Calculated properties

Compound & Method & Remark & First moment of the d-projected DOS of top-layer Ir, relative to the Fermi level [eV] & First moment of the d-projected DOS of top-layer Mo, relative to the Fermi level [eV] \\
\hline
Ir(111) with 1/4 ML of substitutional Mo in the topmost layer & r2SCAN+rVV10 & the added element's arrangement is assumed & -2.29 & -0.63 \\